Ca2YNpN4 (P2/m) / r2SCAN / n-type DOS effective mass 1.0 mₑ / NC (300 K) 2.6e+19 cm⁻³ / energy separation to the next conduction band of the same spin 0.16 eV / ΔE from CBM to opposite-spin CBM 0.23 eV / hole effective mass 2.1 mₑ / density of states effective mass of holes 2.6 mₑ
Mg₃PdIn₃ (P6₃/mmc, No. 194) / r2SCAN / average volume per atom 21 Å^3/atom
SrCa8Rh2 (C2/m) / r2SCAN / 450 nm reflectance 49 % / 550 nm reflectance 53 % / 633 nm reflectance 57 % / 650 nm reflectance 59 %
ScRuAl (Imma) / r2SCAN / Ru quadrupolar coupling constant CQ (absolute value) 154 MHz / max. NQR freq. (Ru) 45.1 MHz / principal component of the electric field gradient at the aluminum site 3.19 ×10²¹ V/m² / EFG asymmetry (Al) 0.91 / Al quadrupolar coupling constant CQ (absolute value) 11.3 MHz / max. NQR freq. (Al) 3.03 MHz
FeAlF₆ (R-3, No. 148) / r2SCAN+U / mh (∥ ab) 38 mₑ
NaF₂ (Immm, No. 71) / r2SCAN / ΔEf -2.0 eV atom⁻¹
CsYVS4 (P21/m) / r2SCAN+rVV10 / magnetization M 0.1 Bohr magnetons per atom
Ba₂LaOsO₆ (C2/m, No. 12) / HSE06 / calculated minimum direct energy gap 2.31 eV
Ca₃Co₂Te₂O₁₂ (P1, No. 1) / r2SCAN+U / magnitude of ms(Co) with SOC 2.95 μB
ScCoNiAl (F-43m, No. 216) / r2SCAN / bare Drude plasma energy 4.09 eV / energy of the lowest plasmon mode 15.50 eV / percentage of solar radiation absorbed by an opaque slab 47 % / light transmittance τv of a 10 nm layer 28 % / average imaginary part of the interband relative permittivity (800–2500 nm) 27
Y₂Ir₁₂Si₇ (P-3, No. 147) / r2SCAN / 450 nm reflectance 49 % / 550 nm reflectance 52 % / 633 nm reflectance 54 % / 650 nm reflectance 55 %
Tl₄InSbCl₁₂ (P4/mmm, No. 123) / HSE06 / calculated VBM–CBM gap 2.3 eV